First-principles data

crystal & space group & system & method & remark & result \\
\hline
InAl$_{7}$PAs$_{7}$ & No. 8 & neutral H interstitial ($\mathrm{H_{i}}$), simulation box of 32 atoms & HSE06 & - & computed widest gap near the Fermi level 1.590 eV; computed gap between filled and empty levels 0.000 eV \\
Ba2YPd3Sb4 & C222 & Sn substituting for Sb (site 2 of 3), 1 in 12 & HSE03 & - & density of states within about 0.4 eV of the Fermi level 0.339 states/eV per atom \\
ScInS$_{2}$ & No. 194 & Sb replacing S ($\mathrm{Sb_{S}}$), 1 out of 16 & PBEsol & - & substitution energy 2.7 eV \\
NiZnAl$_{4}$ & No. 70 & - & PBEsol & - & density of states within about 0.4 eV of the Fermi level 0.300 states/eV per atom \\
GeSb$_{2}$Te$_{4}$ & No. 55 & neutral interstitial Te ($\mathrm{Te_{i}}$), simulation box of 28 atoms & SOGGA & - & computed gap between filled and empty levels 0.000 eV \\
TaMoTe4 & - & I substituting for Te (site 2 of 4) in a sheet, 1 in 24 & LDA & - & density of states within about 0.4 eV of the Fermi level 0.456 states/eV per atom \\
Co$_{3}$Ga$_{2}$Ge$_{2}$ & No. 71 & Rh replacing Co ($\mathrm{Rh_{Co}}$) (8-fold site), dopant: Rh, 6.67% & r²SCAN & - & density of states within about 0.4 eV of the Fermi level 0.521 states/eV per atom \\
(100)-oriented NbIr surface & No. 51 & thickness t = 6.8 Å & HSE06 & doubtful: it includes the strain energy of another functional's geometry & surface energy 2.6 J/m2 \\
Fe5Pt2PdNi2 & P4/mmm & (110) surface, 5.6 Å film & PBEsol & - & computed band gap 0.0 eV \\
PdSeS & No. 156 & 2D sheet, thickness of 5 layers & r²SCAN & - & density of states within about 0.2 eV of the Fermi level 0.320 states/eV per atom \\
(001)-oriented Au$_{5}$Ag$_{6}$Cu surface & No. 71 & thickness t = 12.0 Å & r²SCAN & - & surface energy 1.0 J/m2 \\
Y$_{9}$Al$_{3}$SO$_{2}$ & No. 164 & - & SevenNet-0 (machine-learned potential) & - & bulk modulus 73 GPa \\